DFT-PBEsol gives TiNbAl(10-10) surface in P6₃/mmc, hexagonal (7.9 Å film) a theoretical band gap Eg of 0.00 eV. DFT-HSE06 predicts that ScAlGe(100) surface in Cmcm, orthorhombic (7.9 Å film) has a theoretical band gap Eg of 0.00 eV. N12 gives a 2D sheet of AlB₂N₃ in P6₃/mcm, hexagonal (3 layers) a theoretical band gap Eg of 3.46 eV. HISS gives Cs₂MnSnTe₄(001) surface in Fddd, orthorhombic (6.3 Å film) a theoretical band gap Eg of 2.20 eV.